First-principles data

According to r²SCAN, neutral O_i in B1 Ni2 Pt1 in Cmcm (24-atom supercell) has a largest host-atom relaxation distance of 0.534 angstrom. According to GGA-PBEsol, a slab model of the (11-20) surface of As1 Au1 Bi2 (slab thickness of about 10 Å, surface indexed in the ordered cell) has a vacuum work function of 4.38 eV. According to r²SCAN, Ag2 Hg1 Se1 Si1 Te3 (010) in Cm (film thickness 13.1 Å) has a surface energy γ of 0.31 J/m². According to r²SCAN, a neutral Co-on-Nb antisite in NbRhCoGa in I-4m2 (32-atom cell, from the pure elements) has a formation enthalpy of 1.60 eV. At the PET-OMat-S (machine-learned potential) level, Mn1 S1 Se3 Y2 in R-3m shows a bulk modulus K of 55 GPa. According to r²SCAN+SOC, neutral Te_i in Sc3 Te4 in Pbam (28-atom supercell) has a density of states within about 0.4 eV of the Fermi energy of 0.260 states/eV per atom. At the PET-OMat-S (machine-learned potential) level, N4 Ta2 Ti1 W1 (11-20) in P3m1 (film thickness 5.8 Å) shows a surface energy γ of 2.37 J/m². According to HSE, Cu1 Ga1 Pt2 (100) in I4/mmm (film thickness 4.0 Å) (remark: doubtful) has a density of states within about 0.2 eV of the Fermi energy of 0.341 states/eV per atom. According to r²SCAN, Li2 O1 (001) in P42/mnm (film thickness 13.8 Å) has a surface energy γ of 1.30 J/m². At the mBJ level, Sr substituting for Ca (next to 7 Se) in CaAsSe3 in P1 (25% Sr) shows a computed largest energy gap near the Fermi level of 1.635 eV and a computed energy separation between the highest filled and lowest empty states of 1.635 eV. According to HSE, a neutral Al vacancy (site 3 of 4) in Ga2Al4As3Sb3 in Pm (24-atom cell, from the pure elements) (remark: doubtful: it includes the strain energy of another functional's geometry) has a formation enthalpy of 2.87 eV. According to WC, neutral V_O (next to 2 Al, 1 Ga and 1 Mg) in ordered Mg0.5Zn0.5GaAlO4 in Imm2 (pure-element reservoirs, 28-atom supercell) (remark: doubtful: it includes the strain energy of another functional's geometry) has a formation enthalpy of 6.01 eV. According to r²SCAN, Si_C in C1 Hf1 N1 Ta1 in P3m1 (1 of 9 replaced) has an a-axis lattice constant of 3.143 angstrom, a c lattice constant of 5.483 angstrom, an average distance from the dopant site to its 6 nearest neighbors of 2.408 angstrom and a ΔV/V (per-atom volumes) of 3.038 %. According to r²SCAN+rVV10, Pb substituting for Sn in Cu2CdSnS2Se2 in C2 (1 in 4) has a computed largest energy gap near the Fermi level of 0.437 eV and a computed energy separation between the highest filled and lowest empty states of 0.000 eV. At the HLE17 level, Hg_Cd (site 4 of 7) in Cd7 S1 Se2 Te4 in Cm (1 of 14 replaced) shows a computed largest energy gap near the Fermi level of 1.019 eV and a computed energy separation between the highest filled and lowest empty states of 1.019 eV. According to SOGGA, P2 Y1 Zr1 in R-3m (remark: doubtful: it includes the strain energy of another functional's geometry) has a heat of formation of -1.54 eV per atom.